Computed values

1. substitutional Ge on the Ru site in amorphous Ru37Ta37N26, site-averaged: RPBE on r2SCAN geometries (remark: not checked against measurements; a learned potential made the glass; some hops end in hardly any well; some hops differ from the host atom's; only 1 site gave a value; sites were chosen for an easy hop of the host's atom) ΔEa vs Ru self-diffusion, vacancy hop (barrier difference − binding) -0.70 eV
2. substitutional Ge on the Ru site in amorphous Ru80P20, site-averaged: r²SCAN (remark: this method missed its lab check; a learned potential made the glass; sites were chosen for an easy hop of the host's atom) ΔEa vs Ru self-diffusion, vacancy hop (barrier difference − binding) -0.49 eV